{"formula": "amorphous indium gallium zinc oxide with an atomic ratio of In:Ga:Zn = 1:1:2", "case": "O atom (bonded to 2 In, 1 Ga and 1 Zn; to 2 In and 2 Zn without the defect; 3.55 Å from the defect) at interstitial H (charge -1; as a hydroxyl; nearest metals Zn at 2.4 Å, Zn at 2.5 Å, In at 2.7 Å, Zn at 2.8 Å and Zn at 3.3 Å)", "xc": "LAK on r2SCAN geometries", "remark": "such values missed their lab check; a learned potential made the glass; metals trap two of the electrons, and in HSE06 such forms are almost never as stable as charge +1; includes a lasting rearrangement of the glass", "¹⁷O QCC (C_Q) [MHz]": -0.90}
{"formula": "gas-phase reaction ZnMe(NMe2) → ZnMe + NMe2", "xc": "CCSD(T)//PBE0-D3(BJ)", "remark": "not checked against measurements", "reaction enthalpy for bond cleavage at 298 K [kJ mol⁻¹]": 308.8}
{"formula": "a-InGaZnO4 at a low density of 4.75 g/cm³", "case": "O atom (neighbours Ga at 1.84 Å (which has 3 O), Ga at 1.87 Å (4 O), In at 2.34 Å (5 O); 2.59 Å from the defect) at an O vacancy holding two H (charge 0; as two H on metals; the missing O was bonded to 2 In, 1 Ga and 1 Zn; nearest metals In at 2.0 Å, Ga at 2.3 Å, In at 2.5 Å, Zn at 2.5 Å and Zn at 3.4 Å)", "xc": "DFT (r2SCAN)", "remark": "not checked against measurements; a learned potential made the glass; with the core hole its sign may differ", "initial-state chemical shift of the O 1s binding energy from its mean in the defect-free film [eV]": -0.04, "initial-state chemical shift of the O 1s XPS binding energy from the same atom's defect-free value [eV]": -0.54}
{"formula": "an O dangling bond (backed by two Al) with added H near the interface of amorphous Al2O3 on monolayer MoS2", "case": "1.8 Å into the amorphous Al2O3 from interface 1", "xc": "HSE06+D3(BJ)", "remark": "one site in one model", "total spin magnetization in charge state 0 [μB]": 0.00}
{"formula": "Pd", "sg": "Fm-3m", "case": "solute Cd on the (111) surface, unreconstructed, with the A step (close-packed, with a square microfacet), on the vicinal (557) surface with terraces 13.4 Å wide, one Cd per 8.2 Å of step, with Cd in place of a top-layer Pd atom at the step's foot", "xc": "DFT (PBEsol)", "remark": "converged only to about 0.04 eV", "work-function shift Δφ with respect to the clean surface [eV]": 0.00}
{"formula": "native copper oxide modeled as Cu2O(100) with 5.6 bridging OH nm⁻²", "case": "reaction O-H* + SiMe3(NMe2) → O-SiMe3* + HNMe2 (SiMe3(NMe2) = (dimethylamino)trimethylsilane), 1.43 nm² periodic slab, gas held at 10 Pa", "xc": "transition-state theory on r2SCAN+rVV10", "remark": "this method missed its lab check on sticking probabilities", "log10 of the net turnover frequency in s⁻¹ at 150 °C, neglecting competing reactions": -0.5, "log10 of the net turnover frequency in s⁻¹ at 250 °C, neglecting competing reactions": -0.8, "log10 of the net turnover frequency in s⁻¹ at 350 °C, neglecting competing reactions": -0.9, "log10 of the net turnover frequency in s⁻¹ at 450 °C, neglecting competing reactions": -1.0}
{"formula": "Cl/Si(100)-(2×1) (1 ML, one Cl per dimer atom)", "case": "C atom (in C3H6O; bonded to O and 2 C, and to Si of the surface) of reacted acetone (inserted into a surface Si-Si bond), surface concentration Γ = 0.85 nm⁻²", "xc": "HSE06 ΔSCF on r2SCAN+rVV10 geometries", "remark": "other products may be lower", "BE(C 1s) relative to E_vac of the surface prior to adsorption (single-line experimental calibration) [eV]": 291.22}
{"formula": "gas-phase dissociation CrMe⁻ → Cr + CH3⁻", "xc": "ωB97M-V//ωB97X-D3(BJ)", "remark": "not checked against measurements", "dissociation energy (T = 0 K) [eV]": 2.45}